First-principles data

We ran HSE on Mg substituting for Cu in orthorhombic Cu8SiSe6 (site 2a: 0 0.09 0) (remark: By its imaginary polar vibration the perfect crystal would distort at 0 K, and these numbers are for the undistorted form) and found that its E(0/+1) - E_VBM is 1.29 eV and its E_CBM - E(0/+1) is 0.00 eV.

When a neutral vacancy on the Ga sublattice in GaCr3N (P-4m2, tetragonal) (gallium chemical potential at its upper limit) is calculated with r²SCAN, the E_f is 1.72 eV.